DFT results

Mn2Hg2STe3 [R3m] by SevenNet-l3i5 (machine-learned potential) (remark: not the ground state) → formation energy -0.17 eV/atom